Computed values

Formula	Symmetry	System	Theory	Remark	Os-rich equilibrium activation enthalpy of diffusion via V_Os, with its most stable site as the zero of energy [eV]	Equilibrium activation energy for diffusion by the Os vacancy mechanism, relative to its most stable site (Al-rich limit) [eV]
cubic OsAl	Pm-3m	Fe impurity, rich limits set by the pure elements or spontaneous vacancies, ignoring other compounds	r2SCAN meta-GGA	this method missed its lab check; this route is in doubt	4.56	3.35